Crystal, Space group, Functional, Volume [Å3/atom]
YRh2Sn, I4/mmm, HISS, 17.7